Simulation summary

Co2Ni3Pt in R-3m
functional: r2SCAN
volume: 11.5 Å³ per atom